Task: estimate the PBEsol result for Y2InGa2As5 [I4mm].
Answer: N(E) within ~0.2 eV of E$_{F}$ 0.329 states/eV per atom

Q: What does PBEsol give for LaRhGa [P-62m, #189]?
A: The N(E) within ~0.2 eV of E$_{F}$ is 0.826 states/eV per atom.

Task: estimate the LDA result for Nb$_{5}$VCoAu [Pmm2, #25].
Answer: N(E) within ~0.2 eV of E$_{F}$ 1.253 states/eV per atom

Task: estimate the r2SCAN result for calcium hafnium bismuth oxide (Ca2HfBiO6) [R3, No. 146] (uniaxial strain ∥ [1-100]: +3%).
Answer: N(E) within ~0.2 eV of E$_{F}$ 0.369 states/eV per atom, total energy per atom referenced to zero strain 6.538 meV atom⁻¹ and uniaxial tensile stress (negative in compression) 5.125 GPa

Task: estimate the r²SCAN+D3(BJ)-ATM result for Zr$_{2}$TaC$_{2}$ [C2/c, #15].
Answer: N(E) within ~0.2 eV of E$_{F}$ 0.355 states/eV per atom

Task: estimate the HSE06 result for YTiPt6 [P4/mmm].
Answer: N(E) within ~0.2 eV of E$_{F}$ 0.337 states/eV per atom

Task: estimate the WC result for Ir$_{3}$Au$_{5}$ [P4/mmm, #123].
Answer: N(E) within ~0.2 eV of E$_{F}$ 1.276 states/eV per atom

Task: estimate the PBEsol+D3(BJ) result for BaAgF$_{6}$ [R-3m, #166].
Answer: N(E) within ~0.2 eV of E$_{F}$ 0.664 states/eV per atom